DFT results

formula  case  theory  remark  binding energy (positive if bound) relative to interstitial H 5.0 Å into the amorphous InGaZnO4, Fermi level at the VBM of amorphous InGaZnO4 [eV]  H binding energy relative to interstitial H 5.0 Å into a-InGaZnO4, positive if bound, E_F at the CBM of a-InGaZnO4 [eV]
(Sn_Ga + H) near the a-SiO2/a-InGaZnO4 interface (model 2)  at a depth of 6.3 Å in amorphous InGaZnO4 from interface 1  HSE06  one site in one model; not checked against measurements  0.56  0.56